DFT results

intermediate 2 of the Si(GeH3)F2-GeH3 + HF2⁻ reaction in water (Si–Ge scission, cluster model of SiGe), 3 further explicit waters, etchant at 1 mol/L, associative path; at this point: adduct
functional: ωB97M-V/SMD//B3LYP-D4
Wiberg bond order between the central Si and the leaving Ge: 0.76
intrinsic atomic orbital (IAO) charge on the Si center: 1.46 e
leaving Ge atom charge (IAO): 0.01 e

second transition state in the aqueous oxidation of the Si-Ge bond of SiH(GeH3)2-GeH3 (a cluster model of SiGe) by peracetic acid, 3 further explicit waters, etchant at 1 mol/L, multistep oxidation; at this point: Ge-O forms, Si-Ge breaks, O-O breaks and 2 H transfers
functional: ωB97M-V/SMD//B3LYP-D4
Wiberg bond order between the central Si and the leaving Ge: 0.76
intrinsic atomic orbital (IAO) charge on the Si center: 0.50 e
leaving Ge atom charge (IAO): 0.19 e

first intermediate in the aqueous cleavage of the Si-Ge bond of SiH2(GeH3)-GeH3 (a cluster model of SiGe) by water (helped by ethylenediamine), 3 further explicit waters, etchant at 1 mol/L, associative path; at this point: adduct
functional: ωB97M-V/SMD//B3LYP-D4
Wiberg bond order between the central Si and the leaving Ge: 0.49
intrinsic atomic orbital (IAO) charge on the Si center: 0.70 e
leaving Ge atom charge (IAO): -0.18 e
Si–O Wiberg index for the newly created bond: 0.50

first transition state in the aqueous oxidation of the Si-Ge bond of SiH-Ge at a corner of a ten-atom cage cut from silicon and capped with H, as on a (111) face, with Si elsewhere (a cluster model of SiGe) by HO2⁻, 3 further explicit waters, etchant at 1 mol/L, multistep oxidation; at this point: Si-O forms
functional: ωB97M-V/SMD//B3LYP-D4
Wiberg bond order between the central Si and the leaving Ge: 0.98
intrinsic atomic orbital (IAO) charge on the Si center: 0.20 e
leaving Ge atom charge (IAO): 0.09 e
WBI of the forming Si–O bond: 0.12

first transition state in the aqueous cleavage of the Si-Ge bond of Si(GeH3)(OH)2-GeH3 (a cluster model of SiGe) by acid hydrolysis with H3O⁺, 3 further explicit waters, etchant at 1 mol/L, direct path with no adduct; at this point: Si-O forms, Si-Ge breaks and H transfer
functional: ωB97M-V/SMD//B3LYP-D4
Wiberg bond order between the central Si and the leaving Ge: 0.28
intrinsic atomic orbital (IAO) charge on the Si center: 1.46 e
leaving Ge atom charge (IAO): -0.32 e
WBI of the forming Si–O bond: 0.62

first intermediate on the reaction path for Si–Ge cleavage by OH⁻(aq) in SiGe modeled as the SiH(GeH3)(OH)-GeH3 cluster, 3 further explicit waters, etchant at 1 mol/L, associative path; at this point: adduct
functional: ωB97M-V/SMD//B3LYP-D4
Wiberg bond order between the central Si and the leaving Ge: 0.69
intrinsic atomic orbital (IAO) charge on the Si center: 1.01 e
leaving Ge atom charge (IAO): -0.03 e

the intermediate in the aqueous cleavage of the Si-Ge bond of Si(GeH3)2F-GeH3 (a cluster model of SiGe) by HF, 3 further explicit waters, etchant at 1 mol/L, associative path; at this point: adduct
functional: ωB97M-V/SMD//B3LYP-D4
Wiberg bond order between the central Si and the leaving Ge: 0.95
intrinsic atomic orbital (IAO) charge on the Si center: 0.74 e
leaving Ge atom charge (IAO): 0.20 e

first transition state in the aqueous oxidation of the Si-Ge bond of SiH(GeH3)F-GeH3 (a cluster model of SiGe) by peracetic acid, 3 further explicit waters, etchant at 1 mol/L, multistep oxidation; at this point: Si-O forms and H transfer
functional: ωB97M-V/SMD//B3LYP-D4
Wiberg bond order between the central Si and the leaving Ge: 0.93
intrinsic atomic orbital (IAO) charge on the Si center: 0.82 e
leaving Ge atom charge (IAO): 0.18 e
WBI of the forming Si–O bond: 0.30